Calculations on a (100)-oriented surface of monoclinic Ag3Al [C2/m] (8.0 Å thin film) with r²SCAN yield a workfunction of 4.25 eV. Calculations on a (110)-oriented surface of tetragonal HfAlC2 [P4/mmm] (13.5 Å thin film) with HSE yield a workfunction of 4.48 eV.